Calculated properties

Q: What does r²SCAN+rVV10//rev-vdW-DF2 give for adsorbed CCC(C)CCHC(C)O on Ru(10-11) (remark: the same calculation in rev-vdW-DF2 missed its lab check)?
A: The formation energy taking CH4(g), H2O(g) and H2(g) as reference states is 10.68 eV.

Q: What does HISS give for O-site Cl in amorphous In-Zn mixed oxide ([In]:[Zn] = 1:3) (for E_F at the conduction band minimum and ½Cl2 and ½O2 reservoirs, at the oxygen site formerly bound to zinc at 1.92 and 2.15 Å and indium at 2.17 and 2.43 Å) (remark: a learned potential made the glass; not checked against measurements; one site in one model)?
A: The formation energy in charge state +1 is 1.92 eV.

Task: estimate the r²SCAN result for interstitial oxygen near the interface between Si4O5N2 and Si(001) (0.5 Å into the amorphous Si4O5N2 from interface 2, bonded to 2 Si at charge 0, Fermi level at the VBM of Si, against O2 molecules) (remark: one site in one model; the defect moves or rebonds away from this site; not checked against measurements).
Answer: defect formation energy in charge state 0 -4.06 eV

Task: estimate the HSE06 (relaxed in HSE06) result for N occupying the oxygen site in amorphous 2:1:2 In-Ga-Zn oxide (O site with d(O–Zn) = 1.96 Å and d(O–In) = 2.10, 2.18, 2.33 Å in the defect-free cell, ε_F at CBM, μ = ½E(N2) and ½E(O2)) (remark: a learned potential made the glass; not checked against measurements, and a related check on crystals missed; one site in one model; may include the glass's own relaxation; includes a lasting rearrangement of the glass).
Answer: formation energy in charge state +1 4.83 eV

Q: What does HISS give for vacant O site near the boundary between non-crystalline Al2O3 and non-crystalline In3GaZn2O8 (at a depth of 5.4 Å in amorphous In3GaZn2O8 from interface 1, with 3 In and 1 Zn nearest neighbors, E_F = E_VBM of a-In3GaZn2O8, relative to molecular O2) (remark: one site in one model; a charge may be bound only by the small cell; not checked against measurements)?
A: The defect formation energy in charge state +1 is 1.11 eV.

Task: estimate the DD-PBE0 result for F on O's site in amorphous InGaZnO4 (at an O site originally bonded to Ga at 1.82 Å, In at 2.10 Å, In at 2.11 Å, Fermi level at the conduction band minimum, against ½F2 and ½O2) (remark: a learned potential made the glass; not checked against measurements; one site in one model).
Answer: formation energy in charge state +1 -0.78 eV

Q: What does RPBE//rev-vdW-DF2 give for CH3N(CH2)CH2CH2N(CH3)CH3 on Co/Si-terminated CoSi(100) (remark: the same calculation in rev-vdW-DF2 missed its lab check)?
A: The formation energy taking CH4(g), NH3(g) and H2(g) as reference states is 7.43 eV.

Task: estimate the r²SCAN+rVV10//rev-vdW-DF2 result for adsorbed CHC on Mo(110) (remark: the same calculation in rev-vdW-DF2 missed its lab check).
Answer: formation energy (reference species: CH4(g), H2(g)) 1.18 eV

Q: What does DD-PBE0 give for O-site Cl in amorphous In-Ga mixed oxide ([In]:[Ga] = 1:1) (where the host O had bonds of 1.83 Å to Ga and 2.09 and 2.10 Å to In, Fermi level at the bottom of the conduction band, with respect to 1/2 Cl2 and 1/2 O2) (remark: a learned potential made the glass; not checked against measurements; one site in one model; the ion has left its site, so it's more like an interstitial near a neutral vacancy)?
A: The formation energy in charge state -1 is 2.61 eV.

Q: What does RPBE//rev-vdW-DF2 give for Hf(HN(CH3)2)(N(CH3)2)N adsorbed on Hf/N-terminated HfN(100) (remark: the same calculation in rev-vdW-DF2 missed its lab check; the program warned about an electronic state)?
A: The formation energy referenced to solid Hf and gas-phase CH4, NH3 and H2 is 3.22 eV.

Q: What does r²SCAN give for interstitial F in amorphous In2O3 (at a site where it rests at charge -1 as a fluoride ion, with F bonded to In at 2.13 Å, In at 2.24 Å, In at 2.63 Å, Fermi level at the conduction band minimum, against ½F2) (remark: a learned potential made the glass; not checked against measurements; one site in one model)?
A: The formation energy in charge state -1 is -3.33 eV.

Q: What does rev-vdW-DF2 give for adsorbed CCCHCHO on Cu(111) (remark: this method missed its lab check)?
A: The formation energy taking CH4(g), H2O(g) and H2(g) as reference states is 6.57 eV.

Q: What does RPBE//rev-vdW-DF2 give for Mo((CH3)3CN)2(NH3) adsorbed on Mo/N-terminated β-Mo2N(001) (remark: the same calculation in rev-vdW-DF2 missed its lab check; the program warned about an electronic state)?
A: The formation energy referenced to solid Mo and gas-phase CH4, NH3 and H2 is 6.88 eV.

Task: estimate the rev-vdW-DF2 result for Al(acac)I adsorbed on Al/Ni-terminated NiAl(110) (acac: acetylacetonate) (remark: this method missed its lab check; some starts fell apart, so it may be short-lived).
Answer: formation energy w.r.t. Al(s) + CH4(g) + H2O(g) + HI(g) + H2(g) 1.02 eV

Task: estimate the HSE06 (relaxed in HSE06) result for N on O's site in amorphous Ga-Zn oxide (Ga:Zn = 1:5) (at an O site originally bonded to Ga at 1.82 Å, Ga at 1.84 Å, Zn at 1.98 Å, Fermi level at the conduction band minimum, against ½N2 and ½O2) (remark: a learned potential made the glass; not checked against measurements, and a related check on crystals missed; one site in one model).
Answer: formation energy in charge state +1 7.08 eV, formation energy in charge state 0 4.73 eV and formation energy in charge state -1 3.46 eV

Q: What does optB88-vdW//rev-vdW-DF2 give for CH3C(CH2)N adsorbed on Al-terminated theta-CuAl2(001) (remark: the same calculation in rev-vdW-DF2 missed its lab check)?
A: The formation energy taking CH4(g), NH3(g) and H2(g) as reference states is 1.60 eV.

Task: estimate the HISS result for (O2)_i in amorphous In–Ga–Zn–O (In:Ga:Zn = 1:3:6) (void-adjacent site where it sits as triplet O2 in charge state 0, neither O bonded to a metal, E_F at the CBM, relative to O2 gas) (remark: a learned potential made the glass; not checked against measurements, and a related check on crystals missed; without dispersion; one site in one model).
Answer: formation energy in charge state 0 0.95 eV

Q: What does optB88-vdW//rev-vdW-DF2 give for adsorbed CC(O)O on Ir(111) (remark: the same calculation in rev-vdW-DF2 missed its lab check)?
A: The formation energy taking CH4(g), H2O(g) and H2(g) as reference states is 3.37 eV.

Q: What does DD-PBE0 give for O-site N in amorphous In-Ga mixed oxide ([In]:[Ga] = 2:1) (O site initially coordinated by four In (2.08, 2.14, 2.15, 2.40 Å), Fermi level at the CBM, chemical potentials from ½N2 and ½O2) (remark: a learned potential made the glass; not checked against measurements, and a related check on crystals missed; one site in one model)?
A: The formation energy in charge state +1 is 6.33 eV and the formation energy in charge state -1 is 3.84 eV.

Task: estimate the RPBE//rev-vdW-DF2 result for adsorbed CHCC on Co(0001) (remark: the same calculation in rev-vdW-DF2 missed its lab check).
Answer: formation energy (reference species: CH4(g), H2(g)) 5.47 eV

Q: What does rev-vdW-DF2 give for CH2CHC(ads) on TaSi2(10-12) with Si termination (remark: this method missed its lab check; the surface itself rearranges)?
A: The formation energy (reference species: CH4(g), H2(g)) is 2.57 eV.

Q: What does rev-vdW-DF2 give for SiHF adsorbed on Mo/Si-terminated tetragonal MoSi2(110) (remark: this method missed its lab check)?
A: The formation energy taking HF(g), SiH4(g) and H2(g) as reference states is -2.08 eV.

Q: What does DD-PBE0 give for a-In-Ga-Zn-O (In:Ga:Zn = 2:2:1) containing an F_i defect (fluoride site in the -1 state, F–cation distances 1.96 Å (Zn) and 2.10 Å (In), E_F at the CB edge, ref. ½F2) (remark: a learned potential made the glass; not checked against measurements; one site in one model)?
A: The formation energy in charge state -1 is -3.83 eV.

Q: What does HISS give for Cl occupying the oxygen site in amorphous 1:4:1 In-Ga-Zn oxide (on a threefold O site with Ga neighbors at 1.90, 1.90 and 1.92 Å in the pristine host, Fermi energy at the conduction band edge, with respect to ½Cl2 and ½O2) (remark: a learned potential made the glass; not checked against measurements; one site in one model; may include the glass's own relaxation; includes a lasting rearrangement of the glass)?
A: The formation energy in charge state +1 is 3.20 eV and the formation energy in charge state -1 is 3.28 eV.